Simulation summary

orthorhombic VCdO3Cl (space group No. 62)
functional: HSE06 hybrid DFT
cell volume per atom: 17 Å³ per atom